DFT results

## Ba2Sc4Os2SnGe [P4/nmm]
r²SCAN results
formation energy per atom: -0.63 eV/atom

## Mn2C [P-31m], (11-22) surface
r²SCAN results
E_vac − EF: 4.07 eV

## CdSnI4 [P-3m1]
r²SCAN+rVV10 results
shear modulus: 8 GPa
elastic modulus: 21 GPa

## Hf2MnIr (211) [Fm-3m], ISPIN = 1
r²SCAN results
γ_surf: 2.83 J/m2

## Bi5Ti2Ta15Nb2O54 [P1]
r²SCANh results
calculated Eg: 3.92 eV

## ZrRu4Ga3 [R-3m]
r²SCAN results
magnetic moment: 0.00 Bohr magnetons per atom

## post-titanite CaGe2O5, gap: HSE06, wavelength: 589, thickness: 500
r²SCAN with independent particles and HSE06's gap results
variation of the optical absorption onset with polarisation: 0.12 eV
linear absorption coefficient at a wavelength of 589 nm: 0.00 per μm
maximum theoretical power conversion efficiency (PCE) of a solar absorber layer 500 nm thick: 0.0 %
electronic contribution to the relative permittivity at the independent-particle level: 3.44
Abbe number (νd): 50.5

## Sr2La2Sc2O7S [Cmmm]
r²SCAN results
ε∞ (r2SCAN): 4.30

## GaTi4Ge2SbO16 [Pmma]
r²SCAN+rVV10 results
formation energy per atom: -2.61 eV/atom

## Ga6SbIO14F2 [C2/m]
optB86b-vdW results
volume: 10.7 Å³/atom

## Ba25SnF54 [P1]
r²SCAN results
bulk modulus B0: 53 GPa

## Mn5Ga2Ge [P4/mmm]
r²SCAN results
theoretical density: 7.00 g/cm^3
signed distance to the hull of all other phases (positive above): 55 meV atom⁻¹
cohesive energy of the solid: 3.36 eV/atom
DOS at the Fermi level: 0.41 per eV per atom